r²SCAN with HSE06 band edges run on Sb deposited on Cd2SeTe(001) (remark: this method failed a lab check: a barrier's change between two contacts on one III–V crystal; this method failed a lab check: a barrier's change between two nitrides or other such compounds on Si or Ge) finished: φBn = 0.408 eV, φBp = 0.688 eV
r²SCAN+rVV10 with HSE06 band edges run on bcc Nb(110)/hexagonal Na3As(0001) Schottky contact (remark: this method failed a lab check: a barrier's change between two metals on one substrate) finished: φBn = -0.242 eV, φBp = 0.958 eV
r²SCAN+rVV10 with HSE06 band edges run on Fm-3m Pt(111) on P3121 AlAsO4(01-12), fit 2 (remark: this method failed a lab check: a barrier's change between two metals on one substrate) finished: φBn = 2.78 eV, φBp = 3.45 eV
r²SCAN+rVV10 with HSE06 band edges run on WC-type MoP(10-11)/zircon-type HfSiO4(100) Schottky contact (remark: this method failed a lab check: a barrier's change between two metals on one substrate) finished: φBn = 2.76 eV, φBp = 4.53 eV
r²SCAN with HSE06 band edges run on Mo deposited on Ga2AsP(110) (remark: this method failed a lab check: a barrier's change between two contacts on one III–V crystal; this method failed a lab check: a barrier's change between two nitrides or other such compounds on Si or Ge) finished: φBn = 0.877 eV, φBp = 0.931 eV
r²SCAN+rVV10 with HSE06 band edges run on cubic TiW(100) [bcc (100)]/monoclinic MgV2O6(001) Schottky contact (remark: this method failed a lab check: a barrier's change between two metals on one substrate) finished: φBn = 0.694 eV, φBp = 3.29 eV
r²SCAN+rVV10 with HSE06 band edges run on hexagonal NbN(10-11)/trigonal BaMg2P2(0001) Schottky contact (remark: this method failed a lab check: a barrier's change between two metals on one substrate) finished: φBn = 0.0811 eV, φBp = 1.68 eV
r²SCAN+rVV10 with HSE06 band edges run on fcc Pt(100)/β-SiB3(110) Schottky contact, fit 2 (remark: this method failed a lab check: a barrier's change between two metals on one substrate) finished: φBn = 0.961 eV, φBp = 1.23 eV
r²SCAN+rVV10 with HSE06 band edges run on hexagonal SrPd5(0001)/fluorite CaF2(110) Schottky contact (remark: this method failed a lab check: a barrier's change between two metals on one substrate) finished: φBn = 3.18 eV, φBp = 6.31 eV
r²SCAN+rVV10 with HSE06 band edges run on hexagonal Mg(10-11)/orthorhombic YF3(010) Schottky contact (remark: this method failed a lab check: a barrier's change between two metals on one substrate) finished: φBn = 2.47 eV, φBp = 7.85 eV
r²SCAN with HSE06 band edges run on BaGe deposited on Si(111) finished: φBn = 0.693 eV, φBp = 0.426 eV
r²SCAN+rVV10 with HSE06 band edges run on tetragonal Hf2Ge(211)/monoclinic MgWO4(010) Schottky contact (remark: this method failed a lab check: a barrier's change between two metals on one substrate) finished: φBn = 0.407 eV, φBp = 4.41 eV
r²SCAN+rVV10 with HSE06 band edges run on AuCu3-type TmIn3(111)/trigonal BaMg2As2(0001) Schottky contact (remark: this method failed a lab check: a barrier's change between two metals on one substrate; 4f levels left out) finished: φBn = 0.424 eV, φBp = 1.15 eV
r²SCAN+rVV10 with HSE06 band edges run on hexagonal La(0001)/rhombohedral ScCl3(0001) Schottky contact (remark: this method failed a lab check: a barrier's change between two metals on one substrate) finished: φBn = 0.701 eV, φBp = 4.45 eV
r²SCAN+rVV10 with HSE06 band edges run on film of Pd(001) on Sc2Si2O7(111) finished: φBn = 2.74 eV
r²SCAN with HSE06 band edges run on HfGe2 deposited on InGaAs2(001) (remark: this method failed a lab check: a barrier's change between two contacts on one III–V crystal; this method failed a lab check: a barrier's change between two nitrides or other such compounds on Si or Ge) finished: φBn = 0.0212 eV, φBp = 0.498 eV
r²SCAN+rVV10 with HSE06 band edges run on tetragonal V3B2(201)/tetragonal SnO2(100) Schottky contact (remark: this method failed a lab check: a barrier's change between two metals on one substrate) finished: φBn = -0.502 eV, φBp = 3.35 eV
r²SCAN+rVV10 with HSE06 band edges run on tetragonal Ni2B(110)/rhombohedral Al2O3(0001) Schottky contact (remark: this method failed a lab check: a barrier's change between two metals on one substrate) finished: φBn = 4.85 eV, φBp = 3.35 eV
r²SCAN+rVV10 with HSE06 band edges run on fcc Al(110)/orthorhombic Sr2Nb2O7(010) Schottky contact (remark: this method failed a lab check: a barrier's change between two metals on one substrate) finished: φBn = -0.125 eV, φBp = 4.18 eV
r²SCAN+rVV10 with HSE06 band edges run on R-3m PtCoO2(01-12) on Pn-3m Cu2O(110) (remark: this method failed a lab check: a barrier's change between two metals on one substrate) finished: φBn = 1.11 eV, φBp = 0.845 eV
r²SCAN+rVV10 with HSE06 band edges run on TiSi2(021) [Cmcm]/rhombohedral KDyS2(0001) Schottky contact (remark: this method failed a lab check: a barrier's change between two metals on one substrate; 4f levels left out) finished: φBn = 2.91 eV, φBp = 0.251 eV
r²SCAN+rVV10 with HSE06 band edges run on fcc Au(111)/trigonal HfS2(0001) Schottky contact (remark: this method failed a lab check: a barrier's change between two metals on one substrate) finished: φBn = 0.272 eV, φBp = 1.57 eV
r²SCAN+rVV10 with HSE06 band edges run on film of RuAl(110) on β-gallia-structured Al2O3(100) finished: φBn = 2.73 eV
r²SCAN+rVV10 with HSE06 band edges run on bcc Mo(110)/tetragonal Zn3P2(100) Schottky contact, fit 2 (remark: this method failed a lab check: a barrier's change between two metals on one substrate) finished: φBn = 0.798 eV, φBp = 0.373 eV
r²SCAN+rVV10 with HSE06 band edges run on AuIn2(111)/InSe monolayer (remark: this method failed a lab check: a barrier's change between two contacts, against spectra) finished: φBn = 0.199 eV, φBp = 2.21 eV
r²SCAN+rVV10 with HSE06 band edges run on fcc Pd(111)/tetragonal CdAs2(100) Schottky contact, fit 2 (remark: this method failed a lab check: a barrier's change between two metals on one substrate) finished: φBn = 0.0942 eV, φBp = 0.815 eV
r²SCAN+rVV10 with HSE06 band edges run on rhombohedral Ni3Se2(10-11)/tetragonal ZrO2(001) Schottky contact (remark: this method failed a lab check: a barrier's change between two metals on one substrate) finished: φBn = 1.33 eV, φBp = 4.37 eV
r²SCAN+rVV10 with HSE06 band edges run on tetragonal Hf2Si(001)/cubic GaP(110) Schottky contact (remark: this method failed a lab check: a barrier's change between two metals on one substrate) finished: φBn = 1.27 eV, φBp = 0.947 eV
r²SCAN+rVV10 with HSE06 band edges run on cubic Ca(111)/rhombohedral KLaTe2(10-14) Schottky contact (remark: this method failed a lab check: a barrier's change between two metals on one substrate) finished: φBn = 0.166 eV, φBp = 1.79 eV
r²SCAN+rVV10 with HSE06 band edges run on film of TiN(001) on Sr-terminated SrHfO3(101) finished: φBn = 0.988 eV
r²SCAN+rVV10 with HSE06 band edges run on tetragonal TaO2(100)/aragonite-type LaBO3(011) Schottky contact (remark: this method failed a lab check: a barrier's change between two metals on one substrate) finished: φBn = 5.31 eV, φBp = 1.42 eV
r²SCAN with HSE06 band edges run on Re deposited on AlSb(001) (remark: this method failed a lab check: a barrier's change between two contacts on one III–V crystal; this method failed a lab check: a barrier's change between two nitrides or other such compounds on Si or Ge) finished: φBn = 1.01 eV, φBp = 0.559 eV